First-principles data

r2SCAN run on Zr3Sn (space group Pm-3m) finished: CIE 1976 lightness = 75, redness (a*) = 2, yellowness (b*) = -6, C* = 7
r2SCAN run on ZrNbMo (space group Imma) finished: CIE 1976 lightness = 84, redness (a*) = -2, yellowness (b*) = 3, C* = 4
r2SCAN run on Cs7O (space group P-6m2) finished: CIE 1976 lightness = 50, redness (a*) = 17, yellowness (b*) = 36, C* = 40
r2SCAN run on SrAgGa4 (space group Cmcm) finished: CIE 1976 lightness = 89, redness (a*) = -1, yellowness (b*) = 3, C* = 3
r2SCAN run on TiV2B (space group Cmcm) finished: CIE 1976 lightness = 79, redness (a*) = 0.00, yellowness (b*) = 3, C* = 3
r2SCAN run on Y4BSeS2 (space group I-4m2) finished: CIE 1976 lightness = 62, redness (a*) = 0.00, yellowness (b*) = 4, C* = 4
r2SCAN run on SrMgAu11 (space group C2/m) finished: CIE 1976 lightness = 86, redness (a*) = -1, yellowness (b*) = 17, C* = 17
r2SCAN run on La2RhAu3Al4 (space group P-4m2) finished: CIE 1976 lightness = 77, redness (a*) = 0.00, yellowness (b*) = 0.00, C* = 0.00
r2SCAN run on CaAu2Ga (space group P6_3/mmc) finished: CIE 1976 lightness = 85, redness (a*) = -2, yellowness (b*) = 20, C* = 20
r2SCAN run on Y2ZrPd3Al3 (space group Amm2) finished: CIE 1976 lightness = 79, redness (a*) = -2, yellowness (b*) = 3, C* = 4
r2SCAN run on LaMgRh2Si2 (space group P-3m1) finished: CIE 1976 lightness = 74, redness (a*) = -2, yellowness (b*) = 3, C* = 4
r2SCAN+rVV10 run on KThPt2Sb2 (space group P-3m1) finished: CIE 1976 lightness = 71, redness (a*) = 8, yellowness (b*) = 22, C* = 24
r2SCAN run on SrAg5Al7 (space group Imm2) finished: CIE 1976 lightness = 85, redness (a*) = 0.00, yellowness (b*) = 0.00, C* = 0.00
r2SCAN run on Pd2Au2In3 (space group Cmmm) finished: CIE 1976 lightness = 85, redness (a*) = 1, yellowness (b*) = 12, C* = 12
r2SCAN run on HfNiRhAl (space group F-43m) finished: CIE 1976 lightness = 68, redness (a*) = 3, yellowness (b*) = -5, C* = 5
r2SCAN run on SrCaGa (space group Pnma) finished: CIE 1976 lightness = 83, redness (a*) = -3, yellowness (b*) = 16, C* = 17